First-principles data

We ran r²SCAN+rVV10 on K3Nb3O6(BO3)2 (P-62m) and found that its total magnetic moment per atom is 0.0 Bohr magnetons per atom.

We ran r²SCAN+D4 on Ho(IO3)3 (R-3) (remark: 4f levels left out) and found that its theoretical electronic band gap is 4.5 eV.

When PbBi2Po2S2 (R-3m) is calculated with hybrid DFT (HSE06), the theoretical smallest direct band-gap energy Eg,dir is 0.48 eV.

We ran DFT (r2SCAN) on Mg2Ir3Ge (P-3m1) and found that its total magnetic moment per atom is 0.0 Bohr magnetons per atom.

We ran DFT (r2SCAN) on LaScSi2H2 (Amm2) and found that its crystallographic density Dx is 4.33 g/cm^3, its E_compound − E_competing phases is 65 meV per atom, its crystal binding energy relative to isolated atoms is 4.34 eV/atom and its DOS at EF is 0.15 per eV per atom.

We ran DFT (r2SCAN) on Li2HfSe3 (C2/m) and found that its heat of formation is -1.5 eV/atom.

We ran DFT (r2SCAN) on BaNb2O5 (Cmmm) and found that its cell volume per atom is 13 Å³/atom.

We ran DFT (r2SCAN) on KSr2IO6 (R-3) and found that its high-frequency dielectric constant ε∞ is 3.10.

When Li3YF6 (R3) (NM calculation) is calculated with DFT (r2SCAN), the cell volume per atom is 11 Å³/atom.

We ran r²SCAN with spin-orbit coupling on Ge2Te3I4 (P-3m1) and found that its r²SCAN band gap including spin–orbit coupling is 0.53 eV.

We ran DFT (r2SCAN) on Ca4GeN4 (P2_1/c) and found that its crystallographic density Dx is 3.47 g/cm^3, its E_compound − E_competing phases is -31 meV per atom and its crystal binding energy relative to isolated atoms is 4.48 eV/atom.

When Sc2Mo3Sn4 (Immm) is calculated with DFT (r2SCAN), the crystallographic density Dx is 7.44 g/cm^3, the E_compound − E_competing phases is 165 meV per atom, the crystal binding energy relative to isolated atoms is 4.37 eV/atom and the DOS at EF is 0.75 per eV per atom.

When Ag5SbS4 (Cmc21) is calculated with hybrid DFT (HSE06), the theoretical electronic band gap is 1.6 eV. In the lab, it shows a band gap of 1.6 eV (stephanite).

We ran rev-vdW-DF2 on InNbS2 (P-6m2) and found that its heat of formation is -1.0 eV/atom.

We ran DFT (r2SCAN) on CsNaAc2O4 (P63/mmc) and found that its cell volume per atom is 20 Å³/atom.

When GaGe2Te (R3m) is calculated with r²SCAN+D4, the heat of formation is -0.2 eV/atom.